Calculated properties

DFT (PBE) gives an atomically thin sheet of Zn3Si2GeCl18 (remark: doubtful: the cell and its end members may not have kept one structure) an alloy formation energy referenced to the corresponding ZnGeCl6 and ZnSiCl6 sheets of 0.038 meV/atom.
MACE-MPA-0 (machine-learned potential) predicts that a sheet of Zn3SiGe2Cl18 (remark: doubtful: the cell and its end members may not have kept one structure) has an alloy formation energy referenced to the corresponding ZnGeCl6 and ZnSiCl6 sheets of -0.542 meV/atom.